With HSE06, we obtain for freestanding 1T-ZrS2 monolayer with one Pd adatom (remark: such sites, shapes and spins missed their lab check) a Δz of Pd above the outermost atomic plane (q = +1) of 0.79 angstrom, a Bader charge of Pd for the defect in charge state +1 of 0.26 e, a total spin magnetisation (q = 0) of 0.0 μ_B, a distance from Pd to the nearest S atom, charge state q = 0 of 2.36 angstrom, a Δz of Pd above the outermost atomic plane (q = 0) of 0.67 angstrom and a Bader charge of Pd for the defect in charge state 0 of -0.01 e.